DFT results

wurtzite AlN with Mg and Hf substituting for 12.5% and 12.5% of all cations, respectively, and successively filling neighboring (0001) planes (Al<sub>36</sub>Mg<sub>6</sub>Hf<sub>6</sub>N<sub>48</sub> cell relaxed to zero stress, spatially uniform P reversal passing through the layered hexagonal configuration) was studied in r²SCAN+rVV10, where its V‡ per cation site equals 21.36 Å^3, its c/a ratio at the transition state equals 1.291 and its calculated energy gap (at the transition state) equals 3.20 eV.
Within r²SCAN+rVV10, polar orthorhombic ZrO<sub>2</sub> (space group Pca2_1) with 6.25% of the cations replaced by Mg and 12.5% by Ta (zero stress, one Zr<sub>26</sub>Ta<sub>4</sub>Mg<sub>2</sub>O<sub>64</sub> SQS supercell, coherent switching path through the t-phase) is found to have a V‡ per cation site of 33.60 Å^3 and a calculated energy gap (at the transition state) of 4.12 eV.
Within r²SCAN+rVV10, polar orthorhombic (Pca21) HfO2 with Be on 3.12% of the cation sites and compensating vacancies on 1.56% of the O sites ((001) film at -2% biaxial strain, one quasi-random Hf31BeO63 cell, uniform polarization reversal through the tetragonal structure) (remark: the tetragonal structure is distorted) is found to have a V‡ per cation site of 32.31 Å^3 and a calculated energy gap (at the transition state) of 4.79 eV.
titanium-doped Hf<sub>0.5</sub>Zr<sub>0.5</sub>O<sub>2</sub> in the polar Pca2_1 phase, Ti on 12.5% of cation sites (biaxially strained (+2%) (111) film, single Hf<sub>14</sub>Zr<sub>14</sub>Ti<sub>4</sub>O<sub>64</sub> SQS, coherent polarization reversal, O-crossing path through Pbcm (cation planes traversed)) was studied in r²SCAN+rVV10, where its V‡ per cation site equals 33.13 Å^3 and its calculated energy gap (at the transition state) equals 3.34 eV.
Within r²SCAN+rVV10, magnesium- and silicon-codoped wurtzite GaN, with 8.33% and 8.33% of cation sites occupied, respectively ((0001) layer, -2% biaxial strain, one quasi-random Ga<sub>40</sub>Mg<sub>4</sub>Si<sub>4</sub>N<sub>48</sub> structure, lowest polarization-inversion path found with no constraint on the path, 48 formula units) is found to have a V‡ per cation site of 22.27 Å^3, a c/a ratio at the transition state of 1.716 and a calculated energy gap (at the transition state) of 2.34 eV.
beryllium- and tin-codoped wurtzite GaN, with 4.17% and 4.17% of cation sites occupied, respectively (cell relaxed to zero stress, single Ga<sub>44</sub>Be<sub>2</sub>Sn<sub>2</sub>N<sub>48</sub> SQS, lowest-energy polarization inversion path found with no imposed uniformity, 48 f.u.) was studied in r²SCAN+rVV10, where its V‡ per cation site equals 23.13 Å^3, its c/a ratio at the transition state equals 1.645 and its calculated energy gap (at the transition state) equals 2.09 eV.
Within r²SCAN+rVV10, gadolinium-doped tetragonal HfO<sub>2</sub> (space group P42/nmc) with Gd on 12.5% of its cation sites and compensating vacancies on 3.12% of its O sites (epitaxial constraint: polar phase (111), biaxial strain 0%, orientation of lowest energy for this phase, 1 SQS, Hf<sub>28</sub>Gd<sub>4</sub>O<sub>62</sub>) (remark: the tetragonal cell is distorted, and is tetragonal only on average) is found to have a volume per cation of 33.69 Å^3 and a σ<sub>∥</sub> (mean in-plane stress, tensile positive) of 1.0 GPa.
Within r²SCAN+rVV10, polar orthorhombic (Pca21) Hf0.75Zr0.25O2 with Ba on 3.12% of the cation sites and compensating vacancies on 1.56% of the O sites (stress-free, one quasi-random Hf23Zr8BaO63 cell, uniform polarization reversal through the tetragonal structure) is found to have a V‡ per cation site of 33.84 Å^3 and a calculated energy gap (at the transition state) of 4.26 eV.
Within r²SCAN+rVV10, Cd-substituted wurtzite ZnO (8.33% cation-site substitution) (film orientation (0001), +3% biaxial strain, Zn<sub>44</sub>Cd<sub>4</sub>O<sub>48</sub> simulation cell, one quasi-random structure) is found to have a volume per cation of 24.57 Å^3, a c/a of 1.504, a u<sub>avg</sub> (wurtzite internal parameter) of 0.3990 and a σ<sub>∥</sub> (mean in-plane stress, tensile positive) of 5.6 GPa.
magnesium- and tungsten-codoped wurtzite GaN, with 37.5% and 12.5% of cation sites occupied, respectively (cell relaxed to zero stress, single Ga<sub>24</sub>Mg<sub>18</sub>W<sub>6</sub>N<sub>48</sub> SQS, lowest-energy polarization inversion path found with no imposed uniformity, 48 f.u.) was studied in r²SCAN+rVV10, where its V‡ per cation site equals 24.70 Å^3, its c/a ratio at the transition state equals 1.572 and its calculated energy gap (at the transition state) equals 0.34 eV.
vacancy-compensated Y-doped Pca2₁ HfO<sub>2</sub>, Y on 12.5% of cation sites and vacancies on 3.12% of O sites (biaxially strained (-2%) (111) film, single Hf<sub>28</sub>Y<sub>4</sub>O<sub>62</sub> SQS, coherent polarization reversal, O-crossing path through Pbcm (cation planes traversed)) was studied in r²SCAN+rVV10, where its V‡ per cation site equals 32.80 Å^3 and its calculated energy gap (at the transition state) equals 3.77 eV.
magnesium- and zirconium-codoped wurtzite AlN, with 8.33% and 8.33% of cation sites occupied, respectively (Al<sub>40</sub>Mg<sub>4</sub>Zr<sub>4</sub>N<sub>48</sub> SQS (one configuration), (0001) film strained biaxially by -1%, homogeneous +P to -P or reverse switching through the layered hexagonal structure) was studied in r²SCAN+rVV10, where its V‡ per cation site equals 19.47 Å^3, its c/a ratio at the transition state equals 1.449 and its calculated energy gap (at the transition state) equals 2.02 eV.
vacancy-compensated La-doped Pca2₁ HfO<sub>2</sub>, La on 6.25% of cation sites and vacancies on 1.56% of O sites (epitaxial constraint: polar phase (001), biaxial strain -3%, orientation of lowest energy for this phase, 1 SQS, Hf<sub>30</sub>La<sub>2</sub>O<sub>63</sub>) was studied in r²SCAN+rVV10, where its volume per cation equals 33.23 Å^3 and its σ<sub>∥</sub> (mean in-plane stress, tensile positive) equals -5.2 GPa.
tetragonal (P42/nmc) ZrO2 with Zn on 6.25% of the cation sites and W on 6.25% of the cation sites (stress-free, one quasi-random Zr28Zn2W2O64 cell) was studied in r²SCAN+rVV10, where its volume per cation equals 33.68 Å^3.
polar orthorhombic (Pca21) ZrO2 with Nd on 6.25% of the cation sites and compensating vacancies on 1.56% of the O sites ((001) film at -2% biaxial strain, one quasi-random Zr30Nd2O63 cell, uniform polarization reversal through the tetragonal structure) was studied in r²SCAN+rVV10 (remark: 4f levels left out), where its V‡ per cation site equals 33.55 Å^3 and its calculated energy gap (at the transition state) equals 3.88 eV.
wurtzite Zn0.67Mg0.33O with La on 4.17% of the cation sites and compensating vacancies on 2.08% of the cation sites (stress-free, one quasi-random Zn29Mg16La2O48 cell) was studied in r²SCAN+rVV10, where its volume per cation equals 23.87 Å^3, its c/a equals 1.560 and its u<sub>avg</sub> (wurtzite internal parameter) equals 0.3951.
Within r²SCAN+rVV10, calcium-doped ZnO, hexagonal BN-like polymorph with planarity enforced, 8.33% cation-site doping (wz (0001) in-plane lattice, ε<sub>∥</sub> = -1%, 1 SQS, Zn<sub>44</sub>Ca<sub>4</sub>O<sub>48</sub>) is found to have a volume per cation of 21.58 Å^3, a c/a of 1.467 and a σ<sub>∥</sub> (mean in-plane stress, tensile positive) of -16.3 GPa.
cerium-doped HfO<sub>2</sub> in the polar Pca2_1 phase, Ce on 6.25% of cation sites (biaxially strained (+3%) (001) film, single Hf<sub>30</sub>Ce<sub>2</sub>O<sub>64</sub> SQS, coherent polarization reversal, O-crossing path through Pbcm (cation planes traversed)) was studied in r²SCAN+rVV10, where its V‡ per cation site equals 33.66 Å^3 and its calculated energy gap (at the transition state) equals 1.77 eV.
vacancy-compensated Eu-doped Pca2₁ Hf<sub>0.5</sub>Zr<sub>0.5</sub>O<sub>2</sub>, Eu on 12.5% of cation sites and vacancies on 3.12% of O sites (zero external stress, random alloy modelled by one Hf<sub>14</sub>Zr<sub>14</sub>Eu<sub>4</sub>O<sub>62</sub> SQS) was studied in r²SCAN+rVV10, where its volume per cation equals 34.49 Å^3 and its average anion off-centering along the polar direction, relative to the fluorite sites equals 0.239 angstrom.
wurtzite AlN with Y on 25% of the cation sites, with the dopants confined to every second basal plane (stress-free, Al36Y12N48 cell, lowest unconstrained path found for polarization reversal in 48 formula units) was studied in r²SCAN+rVV10, where its V‡ per cation site equals 24.53 Å^3, its c/a ratio at the transition state equals 1.618 and its calculated energy gap (at the transition state) equals 3.00 eV.
Within r²SCAN+rVV10, the antipolar Pbca phase of HfO<sub>2</sub> with 12.5% Ti substitution on the cation sublattice (epitaxial constraint: polar phase (111), biaxial strain -2%, orientation of lowest energy for this phase, 1 SQS, Hf<sub>28</sub>Ti<sub>4</sub>O<sub>64</sub>) is found to have a volume per cation of 31.59 Å^3 and a σ<sub>∥</sub> (mean in-plane stress, tensile positive) of -8.0 GPa.
vacancy-compensated Lu-doped Pca2₁ Hf<sub>0.5</sub>Zr<sub>0.5</sub>O<sub>2</sub>, Lu on 6.25% of cation sites and vacancies on 1.56% of O sites ((001) film, 0% biaxial strain, Hf<sub>15</sub>Zr<sub>15</sub>Lu<sub>2</sub>O<sub>63</sub> SQS cell, homogeneous polarization switching via the tetragonal phase) was studied in r²SCAN+rVV10, where its V‡ per cation site equals 33.76 Å^3 and its calculated energy gap (at the transition state) equals 4.21 eV.
Within r²SCAN+rVV10, wurtzite GaN with Li on 2.08% of the cation sites and Hf on 4.17% of the cation sites (stress-free, one quasi-random Ga45Hf2LiN48 cell, lowest unconstrained path found for polarization reversal in 48 formula units) is found to have a V‡ per cation site of 23.46 Å^3, a c/a ratio at the transition state of 1.639 and a calculated energy gap (at the transition state) of 1.93 eV.
Within r²SCAN+rVV10, vacancy-compensated Eu-doped Pca2₁ ZrO<sub>2</sub>, Eu on 12.5% of cation sites and vacancies on 3.12% of O sites (zero external stress, random alloy modelled by one Zr<sub>28</sub>Eu<sub>4</sub>O<sub>62</sub> SQS) (remark: a more distorted form of the stress-free polar phase is lower) is found to have a volume per cation of 35.02 Å^3 and an average anion off-centering along the polar direction, relative to the fluorite sites of 0.237 angstrom.